formula; symmetry; theory; volume [Å3/atom]
Au3YSi2; P6/mmm, #191; PBEsol; 19